Within HSE06, P on Si's site next to Ti on Hf's site in HfSiO4 (I41/amd) (charge -1, spin 1, about Cs symmetry, nucleus: Ti with 7 O at 2.13 to 2.46 Å, part of the defect and with the most spin) (remark: transition-metal guests' couplings missed their lab check; much of the isotropic part may be the PAW potential's error; the orbital term is left out, and may be large) is found to have an isotropic hyperfine parameter a for ⁴⁷Ti of 44.9 MHz.
Within HSE06, Ni on Ti's site in rutile TiO2 (P42/mnm) (charge -2, spin 1, about D2h symmetry, nucleus: Ti with 6 O at 1.87 to 2.01 Å, 2.9 Å from the atom with the most spin, mean of 2 alike) (remark: hardly checked against measurements for such a metal) is found to have an isotropic hyperfine parameter a for ⁴⁷Ti of 0.28 MHz and a dipolar hyperfine constant T for ⁴⁷Ti (A∥ = a_iso + 2T) of -0.17 MHz.
The F_O–Al_Ti center in antiferrodistortive strontium titanium trioxide (charge +1, spin 1/2, on the O site with 4 Sr and 2 Ti at a mean 2.49 Å, about C1 symmetry, nucleus: Ti with 6 O at 1.85 to 2.18 Å, 2.18 Å from the atom with the most spin) was studied in r2SCAN on HSE06 geometries (remark: some of the distortion may be the host's own; in a test radical the isotropic part was over 25% off the all-electron value), where its isotropic hyperfine parameter a for ⁴⁷Ti equals 1.65 MHz and its dipolar hyperfine constant T for ⁴⁷Ti (A∥ = a_iso + 2T) equals -0.19 MHz.
Ti on In's site next to Zn on In's site in bixbyite In2O3 (Ia-3) (charge +1, spin 1/2, on the In site with 6 O at a mean 2.19 Å and the In site with 6 O at a mean 2.19 Å, about C1 symmetry, nucleus: Ti with 6 O at 1.88 to 2.16 Å, part of the defect, 5.7 Å from the atom with the most spin) was studied in HSE06 (remark: transition-metal guests' couplings missed their lab check; a lower, rearranged state exists), where its isotropic hyperfine parameter a for ⁴⁷Ti equals 0.01 MHz and its dipolar hyperfine constant T for ⁴⁷Ti (A∥ = a_iso + 2T) equals -0.02 MHz.
The Zr_Al–Ti_Al center in aluminium nitride (AlN) (charge 0, spin 1, about Cs symmetry, nucleus: Ti with 4 N at 1.99 to 2.10 Å, part of the defect and with the most spin) was studied in DD-PBE0 on HSE06 geometries (remark: transition-metal guests' couplings missed their lab check; the ground state is unsure; much of the isotropic part may be the PAW potential's error; the orbital term is left out, and may be large), where its isotropic hyperfine parameter a for ⁴⁷Ti equals 16.6 MHz.